Computed values

| formula | case | functional | remark | result |
|---|---|---|---|---|
| α-Al2O3 | Hf_{Al}-Hf_{Al} complex, charge -1, spin 1/2, about Ci symmetry, nucleus: Al with 6 O at 1.85 to 1.99 Å, 3.57 Å from the atom with the most spin, mean of 2 alike | PBEsol on HSE06 geometries | the isotropic part lacks core polarization | isotropic hyperfine parameter a for ²⁷Al 11.1 MHz; ²⁷Al dipolar hyperfine coupling b (A∥ = a_iso + 2b) 0.60 MHz |
| a shorted capacitor of polar (Pca21) ZrO2 (001) between Mo(110) electrodes | 8 cation planes thick, bcc Mo strained to fit the film, abrupt single-domain model, polarization counted from cubic fluorite, with 1 O removed for each outermost cation at its top interface, at the bottom electrode | PBEsol with a finer k-mesh on r2SCAN+rVV10 geometries | the same calculation in r2SCAN+rVV10 missed its lab check; includes any change in the interface's bonding | change in electron Schottky barrier height on polarization reversal (P away from minus toward the electrode) -0.09 eV |